DFT results

amorphous HfO$_2$ slab, bare before O was replaced by 2 Cl at 2.5 per nm², recoil ejection of HfCl4 from the surface, HfCl$_4$ kicked as a unit along the outward surface normal, shared ligands included, bound by 2 Hf-O and 4 Cl-Hf bonds, Hf 2.38 Å below the topmost atom, 1.19 nm² supercell, T = 0 K by r²SCAN molecular dynamics (remark: not checked against measurements; may be off, as the trajectory didn't conserve energy well; a learned potential made the glass) -> estimated final outward KE of escaped HfCl$_4$ following a recoil of 12.88 eV 0.45 eV